Q: What does r²SCAN+U give for Ba2FeO4 (Pnma, #62)?
A: The formation energy from the elements is -2.4 eV atom⁻¹.

Task: estimate the r2SCAN meta-GGA result for AgNi4Se8 (F-43m).
Answer: volume-normalized absorption cross section of a small nanosphere in water (400–700 nm) 23 μm²/μm³ and volume-normalized absorption cross section of a small nanosphere in water (700–1350 nm) 5.9 μm²/μm³

Task: estimate the r2SCAN meta-GGA result for Ca3Ag3Al8 (Immm, #71).
Answer: average net Bader charge per Ca atom 1.34 e, average net Bader charge per Ag atom -1.16 e and average net Bader charge per Al atom -0.07 e

Q: What does r2SCAN meta-GGA give for CoNb2S4 (Pnnm, #58)?
A: The total magnetic moment per atom is 0.0 μB per atom.

Task: estimate the r2SCAN meta-GGA result for LaMn4Ge6 (Cm, #8).
Answer: shortest Mn–Ge bond length 2.35 Å and shortest La–Ge bond length 3.23 Å

Q: What does r²SCAN shifted to the HSE06 gap give for CaMgF4 (P4/nbm, #125)?
A: The long-wavelength refractive index is 1.43, the optical dielectric constant is 2.03, the n(589 nm) is 1.43, the Δn(λ → ∞) is 0.002, the birefringence Δn at 589 nm is 0.002 and the reciprocal dispersive power is 110.

Task: estimate the r²SCAN+rVV10 shifted to the HSE06 gap result for C26H6F10N2 (P-1, #2).
Answer: long-wavelength refractive index 1.91, optical dielectric constant 3.63, n(589 nm) 2.03, Δn(λ → ∞) 0.851, birefringence Δn at 589 nm 1.065 and E_onset (direct absorption, α = 1/μm) 3.53 eV

Q: What does r2SCAN meta-GGA give for ZrPdGa2 (Pnma, #62)?
A: The density of states at the Fermi energy is 0.14 per eV per atom.